{"compound": "(111)-oriented TiN with O on every N site of the next growth layer and H attached to one of every three such O atoms", "system": "surface Ti atom (bonded to 2 O and 3 N, and to O of the adsorbate; 1.1 Å below the adsorbate-free surface's top heavy atom; one of 3 alike) beside reacted butanal (turned into C4H9O2 (with OH from the slab, on Ti)), θ = 1.08 nm⁻²", "method": "RPBE ΔSCF on r2SCAN+rVV10 geometries", "remark": "its lab check passed, but had no case like this; an idealized termination; its calibration, in a metal, may not carry over; other products may be lower", "Ti 2p3/2 core-level binding energy relative to E_F (calibrated against one experimental peak) [eV]": 454.98}